With r2SCAN ΔSCF on r2SCAN+rVV10 geometries, we obtain for a surface Hf atom (bonded to 6 O, and to O of the adsorbate; 1.5 Å below the adsorbate-free surface's top heavy atom; one of 2 alike) beside the adsorbed product of the step O-H* + Hf(OtBu)4 → O-Hf(OtBu)3* + tBuOH on hydroxylated monoclinic HfO₂(1̄11) surface (2.3 terminal OH/nm², 2.3 bridging OH/nm²) (at a coverage of 0.76/nm²) (remark: its lab check passed, but had no case like this; its calibration, in a metal, may not carry over; the product may have lower forms; less sure for a transition metal in a compound) a BE(Hf 4f7/2) relative to E_vac of the surface prior to adsorption (single-line experimental calibration) of 21.54 eV.